We ran RPBE on Re diffusion along the Σ = 5 symmetrical [001] tilt boundary on the (210) plane in body-centred cubic Mo (remark: the same calculation in r2SCAN missed its lab check; may depend on the cell's width) and found that its segregation energy from its most stable site in bulk Mo (negative if bound) is -0.30 eV.